First-principles data

Within r2SCAN+rVV10, the (010) facet of Nb4CN [P2_1/m, monoclinic] (7.8 Å film) (remark: doubtful: it includes the strain energy of another functional's geometry) is found to have an E_surf of 3.26 J/m^2. Within PBE, Nb2SiC [P4/mmm, tetragonal] is found to have a mass density of 6.619 g/cm³, a mean nearest-neighbour (NN) spacing of 2.417 Å, a C–neighbour distance averaged over the 6 closest atoms of 2.420 Å and a Si–neighbour distance averaged over the 6 closest atoms of 2.420 Å.